Crystal & Symmetry & System & measured & Functional & Remark & Result \\
\hline
ordered BeSe$_{0.5}$S$_{0.5}$ & Pmn2$_1$ & - & - & HSE06 & - & computed band gap 3.46 eV \\
Zn$_4$Cu$_9$Ba & I4/mcm & - & - & r2SCAN & - & shear modulus 39 GPa; Young's modulus 103 GPa \\
ordered Cd$_{0.375}$Zn$_{0.625}$Br$_2$ & C2 & temperature: 200 & - & r2SCAN+rVV10 & - & share of the heat-carrying phonons' scattering that is by four-phonon collisions at 200 K by the Boltzmann equation in r2SCAN 14.2 %; free path beyond which half of the heat is carried at 200 K by the Boltzmann equation in r2SCAN 19.1 nm \\
TmCuMgS3 & R3m & - & - & r2SCAN+rVV10 & - & bulk modulus 76 GPa \\
Cu$_{12}$Pd$_3$Si$_4$ & I$\bar{4}$3d & - & - & r2SCAN & - & density 8.49 g/cm³; energy above competing phases 63 meV/atom; cohesive energy 4.24 eV/atom; states at Fermi level 0.28 per eV per atom \\
InI$_3$ (indium(III) iodide) & C2/m & - & - & r2SCAN & - & shear modulus 5 GPa; Young's modulus 13 GPa \\
Ni$_3$MgO$_6$ & Cmmm & - & - & r2SCAN & - & volume 9.1 Å³/atom \\
Bi$_4$Sn$_4$MgY$_4$Li$_3$ & P$\bar{4}$2m & - & - & r2SCAN+rVV10, for the best-conducting or the mean polarisation & above a zero of ε1 at 1.75 eV that is too damped to count & energy of the lowest plasmon for the best-conducting or the mean polarisation 13.72 eV \\
La2FeRhO6 & P21/c & - & - & r2SCAN+U & - & density 7.17 g/cm³; energy above competing phases -2 meV/atom \\
NdB$_2$C & R$\bar{3}$m & - & - & anisotropic Eliashberg theory in r2SCAN & - & superconducting temperature by anisotropic Eliashberg theory in r2SCAN 6.6 K \\
HfMgTe$_2$Br$_2$ & P$\bar{3}$m1 & - & - & r2SCAN+D4 & - & bulk modulus 20 GPa \\
In$_{13}$Cs$_3$As$_{10}$ & R3m & temperature: 600, bands: hse06, carriers: holes, doping: 19 & - & phonons at Γ and the response to a field (r2SCAN+rVV10) & - & static permittivity, as AMSET was given it 17.1; polar phonon's effective energy 17 meV \\
VCs$_4$Se$_4$ & P$\bar{4}$2$_1$c & - & - & HSE06 & - & computed band gap 1.76 eV \\
CaCuPt2O6 & Cmmm & start: r²SCAN+U & - & DFT (r2SCAN+U) & - & band gap of the r2SCAN+U run from which G0W0 starts 0.66 eV \\
half-Heusler SnPdHf & F$\bar{4}$3m & gap: own, wavelength: 365, period: 100, width: 30, height: 150 & - & Meep, on r2SCAN & - & wire-grid extinction ratio at 365 nm 41.4 dB; wire-grid transmittance at 365 nm 63 % \\
Ta$_3$CuO$_8$ & P2$_1$/c & - & - & r2SCANh & - & magnetic moment 0.00 μB/atom \\
HfZnF$_6$ & R$\bar{3}$ & - & - & r2SCAN, of the electrons alone, at long wavelengths & - & refractive index 1.481; birefringence 0.008 \\
GaCaB$_3$O$_7$ & Cmme & - & - & r2SCAN & - & electronic permittivity by r2SCAN 3.16 \\
Sn$_2$CuCo$_2$Hf$_2$Li & R3m & - & - & r2SCAN & - & formation energy -0.30 eV/atom \\
orthorhombic germanium monosulfide & Pnma & - & - & r2SCAN+D4 with the gap of HSE06 & - & shortest wavelength at which a waveguide's dispersion is anomalous 974 nm \\
Ti$_2$Si$_2$O$_7$ & C2/m & - & - & r2SCAN+U & - & largest atomic moment 0.73 μB; magnetisation 0.00 T; lead of parallel spins over the best other order -10 meV per magnetic atom \\
Al$_2$Ca$_3$SrSi$_6$ & P$\bar{3}$m1 & - & - & r2SCAN & - & shear modulus 33 GPa; Young's modulus 83 GPa \\
LaCu7O12 & Im-3 & - & - & r2SCAN+U with the gap of HSE06, with independent particles & - & film's extinction coefficient k at 193 nm 1.23; film's refractive index n at 193 nm 0.64 \\
Re2RuB6 & Cmcm & - & - & r2SCAN & - & reflectance at 58.4 nm by TDDFT 45.2 %; reflectance at 30.4 nm by TDDFT 1.1 %; depth of absorption at 58.4 nm by TDDFT 5.4 nm; depth of absorption at 30.4 nm by TDDFT 34.0 nm \\
NiTc & Pmma & - & - & r2SCAN & - & shear modulus 103 GPa; Young's modulus 276 GPa \\
MoNCl & P2$_1$/m & - & - & r2SCAN & - & magnetic moment 0.00 μB/atom \\
Zn$_2$MgO$_3$ & Immm & - & - & Boltzmann equation in r2SCAN & - & share of the lattice thermal conductivity that is tunnelling between modes at 300 K by the Boltzmann equation in r2SCAN 5.17 %; ratio of the best direction's lattice thermal conductivity to the worst's at 300 K by the Boltzmann equation in r2SCAN 1.16; lattice thermal conductivity in its worst direction at 300 K by the Boltzmann equation in r2SCAN 10.61 W/(m K); mean width of the phonons, as a share of their frequency, at 300 K by the Boltzmann equation in r2SCAN 3.79 %; mean lattice thermal conductivity at 300 K by the Boltzmann equation in r2SCAN 11.19 W/(m K); mean lattice thermal conductivity in r2SCAN at 300 K in grains of 20 nm 3.9 W/(m K) \\
MgO (magnesium oxide) & Fm$\bar{3}$m & temperature: 300 & thermal conductivity = 37.7 W/(m K) (298 K) & Boltzmann equation in PET-OMat, on a structure that the potential relaxed and DFT didn't & - & mean lattice thermal conductivity at 300 K by the Boltzmann equation in a learned potential 44.90 W/(m K); lattice thermal conductivity in its best direction at 300 K by the Boltzmann equation in a learned potential 44.90 W/(m K); lattice thermal conductivity in its worst direction at 300 K by the Boltzmann equation in a learned potential 44.90 W/(m K); ratio of the best direction's lattice thermal conductivity to the worst's at 300 K by the Boltzmann equation in a learned potential 1.00; mean lattice thermal conductivity with one isotope of each element at 300 K by the Boltzmann equation in a learned potential 49.66 W/(m K); mean width of the phonons, as a share of their frequency, at 300 K by the Boltzmann equation in a learned potential 0.90 % \\
Tl$_2$GeCl$_6$ & Fm$\bar{3}$m & - & - & r2SCAN+rVV10 & - & volume 25.1 Å³/atom \\
Sn$_6$MgO$_{12}$ & R$\bar{3}$ & - & - & r2SCAN & - & density 6.52 g/cm³; energy above competing phases 199 meV/atom; cohesive energy 4.65 eV/atom; states at Fermi level 0.13 per eV per atom \\
V$_3$CuO$_8$ & P$\bar{1}$ & - & - & r2SCAN & - & free path beyond which half of the heat is carried at 300 K by the Boltzmann equation in r2SCAN 32.5 nm; share of the heat-carrying phonons' scattering that is by four-phonon collisions at 300 K by the Boltzmann equation in r2SCAN 6.6 % \\
ordered Mg$_{0.2}$Zn$_{0.8}$S & I$\bar{4}$ & (312) slab & - & r2SCAN & - & surface energy 0.57 J/m2 \\